Simulation summary

Formula & Symmetry & Functional & Result \\
\hline
LuZnAl & #166 & DFT (r2SCAN) & computed band gap 0.00 eV \\
LiZnNiF$_{6}$ & #35 & r²SCAN+U & density 4.19 g/cm³; energy above competing phases 30 meV/atom \\
ordered Rb$_{0.75}$Na$_{0.25}$Au & #119 & hybrid DFT (HSE06) & computed band gap 0.52 eV \\
CsBaFe$_{4}$As$_{4}$ & #123 & DFT (r2SCAN) & largest atomic moment 2.94 μB; magnetisation 0.00 T; size of the spin polarisation at Fermi level 0.0 %; lead of parallel spins over the best other order -282 meV per magnetic atom \\